{"formula": "amorphous HfO2 with a surface fluorine density of 6.7 nm⁻²", "case": "surface Hf atom (bonded to 3 O and 2 F, and to F of the adsorbate; 3.4 Å below the adsorbate-free surface's top heavy atom) beside reacted NF3 (split into NO (with O from the slab, with no bond to the surface) and 3 × F (on Hf)), coverage 0.84 per nm²", "xc": "r²SCAN ΔSCF on r²SCAN+rVV10 geometries", "remark": "its lab check passed, but had no case like this; one small patch, and a learned potential made the glass; the surface is metastable, as it has a lower form; other products may be lower; less sure for a transition metal in a compound", "ΔBE(Hf 4f7/2) vs. the substrate peak [eV]": 1.16, "Hf 4f7/2 CLS in the initial-state approximation, relative to the substrate peak [eV]": 0.90, "final-state term of ΔE_B(Hf 4f7/2) relative to the substrate peak [eV]": 0.26}